First-principles data

AlAgPtCo (#216), lattice parameters set to RuPtAgAl values
functional: r2SCAN
net magnetic moment μ: 0.4 μB/atom